Task: estimate the r²SCAN+rVV10 result for a surface Ru atom (bonded to O and 9 Ru, and to O of the adsorbate; 1.1 Å below the adsorbate-free surface's top heavy atom; one of 2 alike) beside reacted N2O (split into N2 (on Ru) and O (on Ru)) on Ru(0001) with one hcp-bound O atom per four top-layer Ru atoms (2×2 periodicity) (coverage 0.99 per nm²) (remark: other products may be lower).
Answer: bonded Ru–O distance 2.03 Å, min. Ru-Ru bond distance 2.60 Å, maximum bond distance r_max(Ru–Ru) 2.84 Å and d(Ru–O_ads) 2.01 Å